Relaxed structures from a DFT study of the reaction SiH3N(CH3)2* → SiH2N(CH3)2* + H* on Si-terminated CoSi2(111) precovered with 6.3 CH2CHCH2 per nm²

They can include metastable forms and reference structures, such as a clean host or a free molecule. Learned potentials proposed many of the starting structures, and made any amorphous part.

A slab (C21Co36H35Si72), relaxed in rev-vdW-DF2 with the first 54 atoms held:
164
Lattice="11.3475 0 0 -5.6737 9.8272 0 0 0 32.5" pbc="T T F"
Si 0 2.184 6
Si 3.783 2.184 6
Si 7.565 2.184 6
Si -1.891 5.46 6
Si 1.891 5.46 6
Si 5.674 5.46 6
Si -3.782 8.735 6
Si 0 8.735 6
Si 3.783 8.735 6
Co 1.891 1.092 6.772
Co 5.674 1.092 6.772
Co 9.456 1.092 6.772
Co 0 4.368 6.772
Co 3.783 4.368 6.772
Co 7.565 4.368 6.772
Co -1.891 7.643 6.772
Co 1.891 7.643 6.772
Co 5.674 7.643 6.772
Si 0 0 7.544
Si 3.783 0 7.544
Si 7.565 0 7.544
Si -1.891 3.276 7.544
Si 1.891 3.276 7.544
Si 5.674 3.276 7.544
Si -3.783 6.552 7.544
Si 0 6.552 7.544
Si 3.783 6.552 7.544
Si 1.891 1.092 9.088
Si 5.674 1.092 9.088
Si 9.456 1.092 9.088
Si 0 4.368 9.088
Si 3.783 4.368 9.088
Si 7.565 4.368 9.088
Si -1.891 7.643 9.088
Si 1.891 7.643 9.088
Si 5.674 7.643 9.088
Co 0 0 9.861
Co 3.783 0 9.861
Co 7.565 0 9.861
Co -1.891 3.276 9.861
Co 1.891 3.276 9.861
Co 5.674 3.276 9.861
Co -3.783 6.552 9.861
Co 0 6.552 9.861
Co 3.783 6.552 9.861
Si 0 2.184 10.633
Si 3.783 2.184 10.633
Si 7.565 2.184 10.633
Si -1.891 5.46 10.633
Si 1.891 5.46 10.633
Si 5.674 5.46 10.633
Si -3.782 8.735 10.633
Si 0 8.735 10.633
Si 3.783 8.735 10.633
Si 1.856 3.25 12.144
Si 5.667 3.258 12.125
Si 3.784 6.543 12.137
Si -1.93 9.771 12.146
Si 1.911 9.812 12.123
Si -1.89 3.295 12.159
Si -3.759 6.545 12.155
Si -0.041 6.516 12.157
Si -5.651 9.797 12.169
Co -0.019 8.706 12.884
Co 3.726 2.13 12.968
Co 7.538 2.154 12.998
Co 1.854 5.433 12.975
Co 5.654 5.43 13.008
Co 3.765 8.709 13.027
Co -0.033 2.184 13.061
Co -1.905 5.493 13.167
Co -3.736 8.662 13.18
Si 5.648 1.048 13.452
Si 9.441 1.07 13.544
Si 3.759 4.339 13.485
Si 7.551 4.342 13.543
Si 1.859 7.638 13.501
Si 1.857 1.055 13.571
Si 0 4.383 13.649
Si 5.661 7.624 13.572
Si -1.77 7.694 13.814
Si 4.476 2.534 15.16
Si 2.575 5.813 15.21
Si 0.399 9 15.163
Si 8.2 2.495 15.271
Si 0.687 2.574 15.311
Si 6.316 5.799 15.303
Si 4.398 9.095 15.343
Si -1.291 5.815 15.441
Co 6.345 1.375 15.54
Si -3.134 9.033 15.494
Co 2.597 1.438 15.626
Co 10.153 1.472 15.635
Co 4.453 4.705 15.581
Co 2.45 8.046 15.633
Co 8.208 4.674 15.652
Co 6.293 7.977 15.685
Co 0.697 4.805 15.911
Co -1.322 7.952 16.405
Si 2.652 3.591 16.542
Si 0.698 6.97 16.497
Si 4.484 0.521 16.605
Si -1.285 3.568 16.612
Si 6.313 3.582 16.581
Si 4.37 6.903 16.603
Si 0.652 0.403 16.665
Si 8.172 0.367 16.652
Si -3.301 6.755 16.824
C 0.756 4.504 18.031
C 1.938 3.591 18.303
H 3.07 5.851 18.26
C -0.293 7.644 18.268
C -1.427 8.57 18.343
H 6.722 2.144 18.421
C -0.643 4.003 18.362
C 3.999 6.419 18.439
C 4.461 0.22 18.479
C 8.621 0.62 18.535
H 1.627 2.567 18.542
C 6.45 3.209 18.472
H 0.959 5.465 18.521
H 6.638 5.726 18.454
H 9.041 1.639 18.569
H 0.657 8.119 18.56
H 5.722 8.976 18.612
C -4.917 9.825 18.571
H 3.806 9.758 18.605
H -1.265 4.835 18.716
H 4.753 5.679 18.733
C 7.397 6.497 18.654
H -3.912 9.387 18.665
H -0.477 6.716 18.819
H 7.331 3.725 18.88
H 6.845 7.413 18.9
H -2.295 8.175 18.867
H 5.391 0.498 18.992
H 3.617 0.728 18.962
H 4.351 2.878 19
H -0.657 3.208 19.124
H 2.578 3.951 19.119
C 5.275 3.332 19.369
H 2.817 7.951 19.436
C 3.744 7.384 19.53
C 7.758 0.411 19.736
C 0.479 0.858 19.753
H -0.533 1.263 19.833
H -2.755 5.053 19.826
C -3.147 6.075 19.833
H 1.5 9.314 19.799
C 5.269 3.901 20.58
C 4.496 7.581 20.621
H 2.351 0.694 20.761
C 1.331 1.089 20.76
C 7.692 1.239 20.785
H 8.246 2.182 20.805
H 5.424 7.03 20.79
C -2.928 6.814 20.93
H 6.162 4.372 20.999
H -3.32 7.831 21.027
H 4.362 3.934 21.187
H 4.205 8.313 21.377
H 1.039 1.692 21.621
H 7.068 1.017 21.651
H -2.355 6.423 21.772
